First-principles data

When a surface Mg atom (bonded to 5 O; 2.2 Å below the adsorbate-free surface's top heavy atom) beside intact adsorbed SiCl4 on bare MgO(100) (coverage 0.71 per nm²) is calculated with r²SCAN ΔSCF on r²SCAN+rVV10 geometries (remark: its lab check passed, but had no case like this; its calibration, in a metal, may not carry over; a bond of the surface opens), the E_B(Mg 2p3/2) (adsorbate-free surface E_vac = 0, calibrated to one experimental line) is 53.63 eV.